hydroxylated wurtzite ZnO(10-10) with 3.0 on-top OH, 3.0 μ-OH and 3.0 H2O per square nanometre, C atom (in C4H12NSi; bonded to 2 H, N and C; one of 2 alike) of the adsorbed product of the step O-H* + SiH2(NEt2)2 → O-SiH2(NEt2)* + HNEt2, adsorption density 0.75 nm⁻²; r²SCAN+rVV10 (remark: the product may have lower forms); shortest C-H bond distance: 1.09 angstrom; largest bond length d(C–H): 1.10 angstrom; C–N bond length: 1.46 angstrom; C–C bond length: 1.52 angstrom; height above the topmost non-hydrogen atom of the adsorbate-free surface: 1.8 angstrom
bare Ge(100), with buckled dimers (p(2×2)), C atom (bonded to 2 H and 2 C) of intact adsorbed EtCOOH, coverage 0.78 per nm²; r²SCAN+rVV10; shortest C-H bond distance: 1.09 angstrom; largest bond length d(C–H): 1.10 angstrom; d_min(C–C): 1.49 angstrom; longest C–C bond: 1.52 angstrom; height above the topmost non-hydrogen atom of the adsorbate-free surface: 3.2 angstrom
bare Mo(110), C atom (bonded to 3 H and C; one of 8 alike) of intact adsorbed Hf(NEt2)4, coverage 0.65 per nm²; r²SCAN+rVV10; shortest C-H bond distance: 1.09 angstrom; largest bond length d(C–H): 1.10 angstrom; C–C bond length: 1.51 angstrom; height above the topmost non-hydrogen atom of the adsorbate-free surface: 3.3 angstrom
AlN(0001), with three F for every four top Al atoms, C atom (bonded to 3 H and C) of intact adsorbed EtSH, coverage 1.00 per nm²; r²SCAN+rVV10 (remark: the slab has an unscreened polarization field; a bond of the surface opens); shortest C-H bond distance: 1.09 angstrom; largest bond length d(C–H): 1.11 angstrom; C–C bond length: 1.52 angstrom; height above the topmost non-hydrogen atom of the adsorbate-free surface: 0.6 angstrom